| Crystal | System | Functional | Remark | COM distance from the sheet midplane [Å] | in-plane separation between the molecular center of mass (COM) and the center of the defect [Å] | Angle between the line from the molecule's O to its C and the normal that points away from the sheet [degrees] | net Bader charge on the molecule [e] | Closest approach of the molecule's C atoms to the sheet's C atoms [Å] | Minimum distance between O of the molecule and C of the sheet [Å] |
|---|---|---|---|---|---|---|---|---|---|
| single CO molecule on free-standing graphene with a 6-atom ring vacancy | physisorbed | r²SCAN+rVV10 | the molecule can also react with the sheet | 2.30 | 0.23 | 87 | -0.02 | 3.20 | 3.48 |